Calculated properties

triclinic YbVO3 in P-1, No. 2 by r²SCAN+U => permittivity at 633 nm (ε1) 3.3, permittivity at 633 nm (ε2) 1.4